DFT results

Within DFT (LDA), VRuNiGa (100) (space group I-4m2, #119) (7.6 Å thick layer) (remark: doubtful: it includes the strain energy of another functional's geometry) is found to have a specific surface energy of 2.71 J/m2. Within hybrid DFT (HSE06), the (100) surface of Sn2HgBi2 (space group P-1) (8.8 Å film) (remark: doubtful: it includes the strain energy of another functional's geometry) is found to have a specific surface energy of 0.27 J/m2. Within DFT-PBEsol, the (110) surface of Pt3PdNi4 (space group P4mm) (9.5 Å film) is found to have a specific surface energy of 2.35 J/m2. Within DFT (r2SCAN), Zr3CP (100) (space group Cmcm, #63) (3.4 Å thick layer) is found to have a specific surface energy of 2.09 J/m2. SrPdAuSn2 (100) (space group P4/nmm, #129) (4.7 Å thick layer) was studied in DFT-PBEsol, where its specific surface energy equals 0.80 J/m2. ZrPd5In4 (101) (space group P4/mmm, #123) (13.0 Å thick layer) was studied in PET-MAD-S 1.6 (machine-learned potential), where its specific surface energy equals 1.37 J/m2. LiCrSe2 (11-20) (space group R-3m, #166) (14.6 Å thick layer) was studied in r2SCAN+rVV10, where its specific surface energy equals 1.04 J/m2. Within DFT-PBEsol, SrAg2Zn (11-20) (space group R3m, #160) (9.1 Å thick layer) is found to have a specific surface energy of 0.82 J/m2. The (110) surface of BaCaZnIn (space group F-43m) (11.1 Å film) was studied in BEEF-vdW (remark: doubtful: it includes the strain energy of another functional's geometry), where its specific surface energy equals 0.50 J/m2. CaInClBr2 (100) (space group Cmcm, #63) (8.5 Å thick layer) was studied in PET-OMAD-S (machine-learned potential), where its specific surface energy equals 0.28 J/m2. RbCeSe2 (11-20) (space group R-3m, #166) (4.3 Å thick layer) was studied in r2SCAN+SOC (remark: doubtful: it includes the strain energy of another functional's geometry), where its specific surface energy equals 0.50 J/m2. Within hybrid DFT (HSE06), Sc2CoAl4Ge2 (100) (space group I4/mmm, #139) (6.0 Å thick layer) (remark: doubtful: it includes the strain energy of another functional's geometry) is found to have a specific surface energy of 1.54 J/m2. Within MACE-MPA-0 (machine-learned potential), the (100) surface of Cs4RhO4 (space group I4/m) (12.9 Å film) (remark: not the ground state) is found to have a specific surface energy of 0.28 J/m2. Within hybrid DFT (HSE06), Y6In3O2 (101) (space group I4/mmm, #139) (13.7 Å thick layer) (remark: doubtful: it includes the strain energy of another functional's geometry) is found to have a specific surface energy of 1.00 J/m2. Within PET-OMat-S+D3(BJ) (machine-learned potential), IrAsTe (100) (space group Pmn21, #31) (17.7 Å thick layer) is found to have a specific surface energy of 1.66 J/m2. Within PET-MAD-S 1.6+D3(BJ) (machine-learned potential), K2HgSnSe4 (001) (space group I-42m, #121) (10.4 Å thick layer) is found to have a specific surface energy of 0.76 J/m2. Within hybrid DFT (HSE06), pyrite-type PbO2 (110) (3.8 Å thick layer) (remark: doubtful: it includes the strain energy of another functional's geometry) is found to have a specific surface energy of 0.68 J/m2. Within EAM (force field), Ag5Cu4 (110) (space group I4/mmm, #139) (8.0 Å thick layer) is found to have a specific surface energy of 1.18 J/m2. Within optB88-vdW, TiRh3 (111) (space group Pm-3m, #221) (11.0 Å thick layer) (remark: doubtful: it includes the strain energy of another functional's geometry) is found to have a specific surface energy of 2.42 J/m2. Sc4NS (010) (space group C2/m, #12) (6.7 Å thick layer) was studied in DFT-PBEsol, where its specific surface energy equals 1.57 J/m2. Ti3Ru (100) (space group Immm, #71) (9.2 Å thick layer) was studied in SG4 (remark: doubtful: it includes the strain energy of another functional's geometry), where its specific surface energy equals 2.58 J/m2. Within SevenNet-l3i5+D3(BJ) (machine-learned potential), IrBiS (100) (space group Pca21, #29) (9.2 Å thick layer) is found to have a specific surface energy of 1.22 J/m2. Within DFT (r2SCAN), Pt8Ge (001) (space group I4/mmm, #139) (5.9 Å thick layer) is found to have a specific surface energy of 1.84 J/m2. Within DFT (LDA), MgLaNi2P2 (11-20) (space group P-3m1, #164) (5.9 Å thick layer) (remark: doubtful: it includes the strain energy of another functional's geometry) is found to have a specific surface energy of 1.52 J/m2. Within DFT (r2SCAN), Co3PdNi (001) (space group Cmcm, #63) (8.1 Å thick layer) is found to have a specific surface energy of 1.93 J/m2. Cs2PtF6 (11-20) (space group P-3m1, #164) (9.3 Å thick layer) was studied in DFT (r2SCAN), where its specific surface energy equals 0.36 J/m2. V5RhPt4 (110) (space group P4/mmm, #123) (5.7 Å thick layer) was studied in optB88-vdW (remark: doubtful: it includes the strain energy of another functional's geometry), where its specific surface energy equals 2.75 J/m2. Within r2SCAN+SOC, Nb4WGe3 (100) (space group I4/mcm, #140) (10.0 Å thick layer) (remark: doubtful: it includes the strain energy of another functional's geometry) is found to have a specific surface energy of 2.47 J/m2. The (101) surface of Zr2N2O (space group I4/mmm) (11.3 Å film) was studied in DFT (r2SCAN), where its specific surface energy equals 1.06 J/m2. La2Ni2Sn (100) (space group P4/mbm, #127) (11.2 Å thick layer) was studied in PET-OMat-S (machine-learned potential), where its specific surface energy equals 0.92 J/m2. Within MS0, the (100) surface of Zr2Ti4MoN7 (space group C2/m) (9.6 Å film) (remark: doubtful: it includes the strain energy of another functional's geometry) is found to have a specific surface energy of 2.08 J/m2. Within SevenNet-l3i5 (machine-learned potential), ordered Sn0.5Ge0.5Te (010) (space group Cm, #8) (6.4 Å thick layer) is found to have a specific surface energy of 0.33 J/m2.